Computed values

L11 PtAg (R$\bar{3}$m, no. 166) by r2SCAN → E$_f$ -0.08 eV per atom